{"formula": "amorphous SiO2 with 4.1 OH per nm²", "case": "reaction [C4H9O3P]H* + RuO4 → [C4H9O3P]ORuO2(OH)* at a full inhibitor layer of butylphosphonic acid (bound by BuPO3H2 + OH* → PC4H10O3* + H2O; 3.4 per nm²), 1.45 nm² cell", "xc": "r2SCAN+rVV10", "remark": "not checked against measurements; one patch of a glass that a learned potential made; the slab has a lower form", "ETS relative to the separated reactants [eV]": 0.60, "ΔE‡ (from the adsorbed state) [eV]": 1.32, "reaction energy before product desorption, relative to the separated reactants [eV]": -1.29}
{"formula": "gas-phase dissociative ionization e⁻ + Co(allyl)(CO)2 → Co(CO)2 + allyl⁺ + 2 e⁻", "xc": "PBE0-D3(BJ)//ωB97X-D3(BJ)", "remark": "not checked against measurements", "thermodynamic threshold energy at 0 K [eV]": 10.62}
{"formula": "Ga₂O₃ with an amorphous structure", "case": "Ga atom (bonded to 4 O at 1.83 to 1.87 Å) (the highest in coupling of 3 such), melt-quench model no. 4, without defects", "xc": "r2SCAN with semicore states", "remark": "such values missed their lab check; a learned potential made the glass", "C_Q(⁷¹Ga) [MHz]": 34.0}
{"formula": "2×1-reconstructed (100) face of silicon with one hydrogen atom chemisorbed on every dimer atom", "case": "band of the skeletal bend at N bonded to two C and Hf (mixed with the skeletal bend at Hf bonded to five C, two N and Si; motion of the slab's own bonds; 2 modes per cell) at the reacting site after the step Si-H* + HfCp(NMe2)3 → Si-Hf(C5H5)(NMe2)2* + HNMe2, cell area 1.2 nm²", "xc": "r2SCAN+rVV10", "remark": "the product may have lower forms; less sure, as it couples to atoms that were held", "share of the assigned vibration in the band [%]": 31}
{"formula": "a-WO₃ surface (4.1 OH nm⁻²) representing the native oxide of tungsten", "case": "reaction MoCl5 → MoCl4* + Cl*, 1.46 nm² supercell", "xc": "rev-vdW-DF2//r2SCAN+rVV10", "remark": "r2SCAN+rVV10 missed its lab check on barriers; one patch of a glass that a learned potential made; the saddle may be that of another motion", "ΔE‡ (from the adsorbed state) [eV]": 0.65, "ETS relative to the separated reactants [eV]": -0.55}
{"formula": "ordered Hf₀.₅Zr₀.₅O₂", "sg": "P2₁, #4", "case": "tantalum dopant on a hafnium site, ordered alloy", "xc": "r2SCAN with HSE06 band edges", "remark": "such peaks were too low in GaN; this method missed its lab check on levels", "emission peak energy for radiative hole capture in charge state 0 [eV]": 3.83}
{"formula": "Si-terminated bare CoSi₂(111) surface (outermost trilayer Si-Co-Si)", "case": "surface Co atom (bonded to 7 Si, and to Cl of the adsorbate; 0.5 Å below the adsorbate-free surface's top heavy atom) beside adsorbed atomic Cl, at a coverage of 0.91/nm²", "xc": "RPBE ΔSCF on r2SCAN+rVV10 geometries", "remark": "its lab check passed, but had no case like this; its calibration, in a metal, may not carry over", "Co 2p3/2 core-level binding energy relative to EF (calibrated against one experimental peak) [eV]": 778.27}
{"formula": "amorphous InGaZnO4 of low density (4.75 g/cm³)", "case": "O atom (neighbours Zn at 1.89 Å (which has 3 O), Ga at 1.92 Å (4 O), Ga at 2.13 Å (5 O), In at 2.22 Å (5 O); 1.81 Å from the defect) at an O vacancy (charge +2; the missing O was bonded to 1 In, 1 Ga and 2 Zn; nearest metals Zn at 2.0 Å, Ga at 2.1 Å, Zn at 2.1 Å, In at 2.9 Å and Zn at 3.1 Å), 1 eV broadening, energy scale calibrated to ZnO's measured peak", "xc": "r2SCAN with a full core hole", "remark": "not checked against measurements; a learned potential made the glass", "σ_peak (O K-edge absorption, 1st of 3 peaks) [Mb]": 1.30, "X-ray absorption cross-section σ at the 2nd of 3 O K-edge peaks [Mb]": 0.87, "absolute height of the 3rd of 3 oxygen K-edge absorption peaks [Mb]": 0.47}